Ag3AuS2 (space group R-3m, No. 166) by r2SCAN+rVV10 -> share of S p in the valence edge 35 %, share of Ag d in the valence edge 31 %